First-principles data

Calculations on the gas-phase ligand exchange MoH2Cp2 + SiH2Cl2 → MoHCp2Cl + SiH3Cl with ωB97X-D3(BJ) yield a Mo-H distance (reacting bond in the first reactant) of 1.67 Å, a Mo-H Mayer bond order (reacting bond in the first reactant) of 0.84, a Hirshfeld charge on the Mo in the first reactant of 0.35 e, a Si-Cl distance (reacting bond in the second reactant) of 2.04 Å, a Si-Cl Mayer bond order (reacting bond in the second reactant) of 1.18 and a Hirshfeld charge on the Si in the second reactant of 0.35 e.
Calculations on the gas-phase protolysis MoH2Cp2 + N2H4 → MoH(NH2NH)Cp2 + H2 with ωB97X-D3(BJ) yield a Mo-H distance (reacting bond in the first reactant) of 1.67 Å, a Mo-H Mayer bond order (reacting bond in the first reactant) of 0.84, a Hirshfeld charge on the Mo in the first reactant of 0.35 e, a H-N distance (reacting bond in the second reactant) of 1.02 Å and a H-N Mayer bond order (reacting bond in the second reactant) of 0.99.
With ωB97X-D3(BJ), we obtain for the homogeneous gas reaction in which MoF₅ and BH₃ swap ligands to yield MoHF₄ and BH₂F a Mo-H distance (new bond in the first product) of 1.65 Å, a Mo-H Mayer bond order (new bond in the first product) of 0.97, a Hirshfeld charge on the Mo in the first product of 0.96 e, a B-F distance (new bond in the second product) of 1.32 Å, a B-F Mayer bond order (new bond in the second product) of 1.21 and a Hirshfeld charge on the B in the second product of 0.26 e.
With ωB97X-D3(BJ), we obtain for the gas-phase ligand exchange MoH2Cp2 + AlH3 → MoH3Cp + AlH2Cp a Mo-H distance (new bond in the first product) of 1.71 Å, a Mo-H Mayer bond order (new bond in the first product) of 0.91, a Hirshfeld charge on the Mo in the first product of 0.40 e, a Al-C distance (new bond in the second product) of 2.23 Å, a Al-C Mayer bond order (new bond in the second product) of 1.88 and a Hirshfeld charge on the Al in the second product of 0.40 e.
With ωB97X-D3(BJ), we obtain for the homogeneous gas reaction in which MoO₂F₂ and AlH(CH₃)₂ swap ligands to yield MoH(O)₂F and Al(CH₃)₂F a Mo-H distance (new bond in the first product) of 1.70 Å, a Mo-H Mayer bond order (new bond in the first product) of 0.93, a Hirshfeld charge on the Mo in the first product of 0.97 e, a Al-F distance (new bond in the second product) of 1.67 Å, a Al-F Mayer bond order (new bond in the second product) of 1.06 and a Hirshfeld charge on the Al in the second product of 0.65 e.
With ωB97X-D3(BJ), we obtain for the reactant complex of the gas-phase reaction MoH2Cp2 + cyclo[OSiH2OSiH2OSiH2OSiH2] → MoH(OSiH2OSiH2OSiH2OSiH3)Cp2 (singlet; second reactant: a molecular model of a siloxane ring of four Si; surface modeled: silica) a Mo-H distance (bond that the reaction breaks) of 1.69 Å, a Mo-H Mayer bond order (bond that the reaction breaks) of 0.81, a Si-O distance (bond that the reaction breaks) of 1.63 Å, a Si-O Mayer bond order (bond that the reaction breaks) of 1.10, a Mo-O distance (bond that the reaction forms) of 4.56 Å and a Mo-O Mayer bond order (bond that the reaction forms) of 0.00.
Calculations on the transition state of the gas-phase reaction MoH2Cp2 + Si(NH2)3 → MoHCp2 + SiH(NH2)3 (doublet path; second reactant: a molecular model of a K centre, which is a threefold Si with an unpaired electron; surface modeled: silicon nitride) with ωB97X-D3(BJ) yield a Mo-H distance (breaking bond) of 1.95 Å, a Mo-H Mayer bond order (breaking bond) of 0.28, a Si-H distance (forming bond) of 1.54 Å and a Si-H Mayer bond order (forming bond) of 0.68.
Calculations on the homogeneous gas reaction in which MoO₂Cl₂ and Si₂H₆ swap ligands to yield MoH(O)₂Cl and SiH₃SiH₂Cl with ωB97X-D3(BJ) yield a Mo-H distance (new bond in the first product) of 1.70 Å, a Mo-H Mayer bond order (new bond in the first product) of 0.93, a Hirshfeld charge on the Mo in the first product of 0.86 e, a Si-Cl distance (new bond in the second product) of 2.06 Å, a Si-Cl Mayer bond order (new bond in the second product) of 1.11 and a Hirshfeld charge on the Si at the reaction site in the second product of 0.25 e.